Computed values

crystal; symmetry; system; theory; result
AlBN2; P-4m2; shear strain of +1.5% between the [100] and [001] directions; DFT (PBEsol); "energy relative to the unstrained cell 1.200 meV/atom; shear stress 3.181 GPa"
WO3; P-421m; +1.5% biaxial strain in the (001) plane; WC; "energy relative to the unstrained cell 3.471 meV/atom; mean in-plane stress, positive in tension 2.334 GPa"